Task: estimate the r2SCAN meta-GGA result for a Ga dangling bond with three N back-bonds and added NH<sub>2</sub> near the SiO<sub>2</sub> interface on the polar faces of GaN (0.6 Å into the GaN from interface 1, the Ga face, (0001), of GaN against SiO2) (remark: one site in one model; a lower structure may be missing; the passivant also bonds to other atoms; its depth differs with its charge; the same calculation in HSE06 missed its lab check).
Answer: thermodynamic charge transition level ε(+2/0) referenced to the GaN valence band maximum 0.03 eV

Task: estimate the r2SCAN meta-GGA result for a Ga vacancy near the interface of pseudomorphic Al0.5Ga0.5N on GaN(0001) (3.6 Å into the GaN from interface 1, the Ga face, (0001), of GaN against Al0.5Ga0.5N, at a site bonded to 4 N) (remark: one site in one model; a metastable level in HSE06; a broken-symmetry spin state; the same calculation in HSE06 missed its lab check).
Answer: thermodynamic charge transition level ε(+1/0) referenced to the GaN valence band maximum 0.05 eV

Q: What does r2SCAN meta-GGA give for an Al vacancy near the interface of pseudomorphic Al0.25Ga0.75N on GaN(0001) (1.0 Å into the Al0.25Ga0.75N from interface 2, the N face, (000-1), of GaN against Al0.25Ga0.75N, at a site bonded to 4 N) (remark: one site in one model; one charge is only metastable; the defect moves or rebonds away from this site; the same calculation in HSE06 missed its lab check)?
A: The thermodynamic charge transition level ε(+4/+3) referenced to the GaN valence band maximum is -0.48 eV.

Q: What does HSE06 hybrid DFT give for missing N atom near the interface of a Si<sub>3</sub>N<sub>4</sub> film on GaN(1-100) (1.6 Å into the GaN from interface 2, at a site bonded to 4 Ga) (remark: one site in one model; not converged with the cell's size; this method missed its lab check)?
A: The thermodynamic charge transition level ε(+3/+1) referenced to the GaN valence band maximum is 0.78 eV, the CTL (+3/+1) depth below the GaN CBM is 2.43 eV, the defect level (+3/+1) above E<sub>V</sub> of a-Si<sub>3</sub>N<sub>4</sub> is -0.22 eV and the depth of the (+3/+1) defect level below the conduction band edge of amorphous Si<sub>3</sub>N<sub>4</sub> is 4.67 eV.

Q: What does r2SCAN meta-GGA give for a Ga vacancy with added 3 H near the interface of Al2O3 on GaN(0001) (0.8 Å into the GaN from interface 1, the Ga face, (0001), of GaN against Al2O3) (remark: one site in one model; a metastable level in HSE06; the defect moves or rebonds away from this site; includes a wider rearrangement of the stack; an unsure charge correction; its depth differs with its charge; the same calculation in HSE06 missed its lab check)?
A: The thermodynamic charge transition level ε(+5/+4) referenced to the GaN valence band maximum is 0.09 eV.

Q: What does HSE06 hybrid DFT give for an N vacancy near the interface of HfO2 on GaN(0001) (0.9 Å into the GaN from interface 2, the N face, (000-1), of GaN against HfO2, at a site bonded to 3 Ga + 1 Hf) (remark: one site in one model; one charge is only metastable; this method missed its lab check)?
A: The thermodynamic charge transition level ε(-1/-2) referenced to the GaN valence band maximum is 3.76 eV, the CTL (-1/-2) depth below the GaN CBM is -0.55 eV, the defect level (-1/-2) above E<sub>V</sub> of a-HfO<sub>2</sub> is 4.44 eV, the depth of the (-1/-2) defect level below the conduction band edge of amorphous HfO<sub>2</sub> is 1.12 eV, the thermodynamic charge transition level ε(-1/-3) referenced to the GaN valence band maximum is 3.57 eV and the CTL (-1/-3) depth below the GaN CBM is -0.36 eV.

Task: estimate the TASK result for an N vacancy with 2 H atoms added near the interface between Al<sub>2</sub>SiO<sub>5</sub> and GaN(0001) (1.5 Å into the GaN from interface 1, the Ga face, (0001), of GaN against Al2SiO5) (remark: one site in one model; a metastable level in HSE06; includes a wider rearrangement of the stack; its depth differs with its charge; the same calculation in HSE06 missed its lab check).
Answer: thermodynamic charge transition level ε(+2/+1) referenced to the GaN valence band maximum 0.34 eV